tetragonal Ba$_6$Sr$_{20}$MgO$_{26}$ [I4mm]
functional: DD-r²SCANH with spin-orbit coupling
computed energy band gap: 2.37 eV